Calculated properties

When Ga₆Mn₂P (space group P2₁2₁2) is calculated with r²SCAN, the largest atomic magnetic moment is 2.69 μB, the magnetic polarization J is 0.00 T and the abs((N_↑ − N_↓)/(N_↑ + N_↓)) at EF is 0.00 %. We ran r2SCAN+rVV10 on NiMnTi₂Ge₂ (space group P2₁/m) and found that its largest atomic magnetic moment is 3.10 μB, its magnetic polarization J is 0.00 T, its abs((N_↑ − N_↓)/(N_↑ + N_↓)) at EF is 0.00 % and its energy of the lowest non-ferromagnetic order relative to the ferromagnetic state is -33 meV per magnetic atom. When Mo₈O₂₁ (space group C2) is calculated with r2SCAN+U, the largest atomic magnetic moment is 0.90 μB and the energy of the lowest non-ferromagnetic order relative to the ferromagnetic state is -6.1 meV per magnetic atom. When Cu₂W₅V₃ (space group P4/nmm) is calculated with r²SCAN, the largest atomic magnetic moment is 1.46 μB and the energy of the lowest non-ferromagnetic order relative to the ferromagnetic state is -70 meV per magnetic atom. We ran r2SCAN+U on Fe2Ti2O7 (space group C2/m) and found that its largest atomic magnetic moment is 3.88 μB, its magnetic polarization J is 0.00 T and its energy of the lowest non-ferromagnetic order relative to the ferromagnetic state is -126 meV per magnetic atom. We ran r²SCAN on Cu2Ru2O5 (space group P-1) and found that its largest atomic magnetic moment is 1.15 μB, its magnetic polarization J is 0.09 T, its abs((N_↑ − N_↓)/(N_↑ + N_↓)) at EF is 4 % and its energy of the lowest non-ferromagnetic order relative to the ferromagnetic state is -37 meV per magnetic atom. When PtNi₂Fe₄ (space group P2/m) is calculated with r²SCAN, the largest atomic magnetic moment is 3.05 μB, the magnetic polarization J is 1.84 T, the abs((N_↑ − N_↓)/(N_↑ + N_↓)) at EF is 56 % and the energy of the lowest non-ferromagnetic order relative to the ferromagnetic state is 55 meV per magnetic atom. When VNbSe₂ (space group P6₃/mmc) is calculated with r2SCAN+rVV10, the largest atomic magnetic moment is 2.27 μB, the magnetic polarization J is 0.00 T, the abs((N_↑ − N_↓)/(N_↑ + N_↓)) at EF is 0.00 % and the energy of the lowest non-ferromagnetic order relative to the ferromagnetic state is -261 meV per magnetic atom.